DFT results

According to r2SCAN+rVV10, BeAg2SiTe4 (#82) has a computed energy band gap of 1.25 eV.
At the r2SCAN level, Zn4Cu11GeSe16 (#160) shows a formation energy per atom of -0.37 eV per atom.